Simulation summary

| crystal | functional | remark | substitution energy (Sb taken from gaseous SbH3 minus 3/2 H2, Ru returned to solid Ru) [eV] | segregation energy (from the like site 4.6 Å deep, negative if this site is favored) [eV] |
|---|---|---|---|---|
| Sb in place of one Ru atom 3.0 Å below the Ru(10-10) surface | RPBE on rescaled rev-vdW-DF2 geometries | the same calculation in rev-vdW-DF2 missed its lab check on pure metals | 0.15 | 0.18 |